DFT results

At the HSE level, PS₂ (space group C2, No. 5) shows a theoretical band gap of 2.8 eV.